Calculated properties

Crystal	Space group	Theory	Electron effective mass m* [mₑ]
trigonal PbCd₂Te₃	P3m1	LAK	0.21